{"compound": "4H-SiC (P63mc) doped with 7.6×10²⁰ cm⁻³ Ge (1.56% of the Si sublattice)", "system": "neutral impurity under periodic boundary conditions, hexagonal-layer site surrounded by 4 C, site-symmetry group 3m, cell held at the undoped r2SCAN lattice, without spin-orbit coupling", "method": "HSE06 on r2SCAN geometries", "remark": "not checked against measurements", "calculated bandgap of the undoped material [eV]": 3.136}
{"compound": "tungsten-doped SnO₂ (space group P42/mnm) with 6.25% of the tin substituted (1.7×10²¹ dopant atoms/cm³)", "system": "periodic dopants in charge state q = 0, undoped lattice parameters from r2SCAN, w/o SOC", "method": "r²SCAN", "remark": "not checked against measurements", "calculated bandgap of the undoped material [eV]": 1.787}
{"compound": "GaN (space group P6_3mc) doped with 6.1×10²⁰ cm⁻³ of Si replacing 1.39% of the N atoms", "system": "periodic dopants in charge state q = 0, undoped lattice parameters from r2SCAN, w/o SOC", "method": "TASK on r2SCAN geometries", "remark": "not checked against measurements", "calculated bandgap of the undoped material [eV]": 2.982}
{"compound": "F-43m InP containing 7.3×10²⁰ cm⁻³ of Ge_In defects (3.7% of In sites)", "system": "neutral dopants in a periodic supercell, lattice constants fixed at the undoped r2SCAN+rVV10 values, without SOC", "method": "LAK on r2SCAN geometries", "remark": "not checked against measurements", "calculated bandgap of the undoped material [eV]": 1.606}
{"compound": "β-Ga₂O₃ (C2/m) with 4.17% Ce occupancy of the Ga sublattice (N_Ce = 1.6×10²¹ cm⁻³)", "system": "neutral dopant in a periodic supercell, site coordinated by 6 O, undoped r2SCAN lattice parameters, C_s site symmetry, without SOC", "method": "r²SCAN", "remark": "not checked against measurements", "calculated bandgap of the undoped material [eV]": 2.964}
{"compound": "bulk ZnO (P63mc) in which titanium occupies 2.78% of the zinc positions (impurity density 1.2×10²¹ cm⁻³)", "system": "periodic dopants in charge state q = 0, undoped lattice parameters from r2SCAN, w/o SOC", "method": "HSE06 on r2SCAN geometries", "remark": "not checked against measurements", "calculated bandgap of the undoped material [eV]": 2.514}
{"compound": "zinc-blende SiC (3C, F-43m) containing 7.6×10²⁰ As atoms/cm³ in place of 1.56% of the C atoms", "system": "periodic dopants in charge state q = 0, undoped lattice parameters from r2SCAN, w/o SOC", "method": "r²SCAN", "remark": "not checked against measurements", "calculated bandgap of the undoped material [eV]": 1.720}
{"compound": "F-43m GaAs containing 3.4×10²⁰ cm⁻³ of Cd_Ga defects (1.56% of Ga sites)", "system": "periodic dopants in charge state q = 0, undoped lattice parameters from r2SCAN, w/o SOC", "method": "r²SCAN", "remark": "not checked against measurements", "calculated bandgap of the undoped material [eV]": 0.925}